DFT results

Task: estimate the HSE06 hybrid DFT result for triclinic AgGaSi3H2Cl3 (P-1) (remark: or more).
Answer: maximum effective mass of holes over all directions with the HSE06 hybrid functional 50 m_0

Task: estimate the HSE06 hybrid DFT result for rhombohedral AlGeSe (R-3m) (carriers: holes) (remark: or more).
Answer: maximum effective mass of holes over all directions with the HSE06 hybrid functional 50 m_0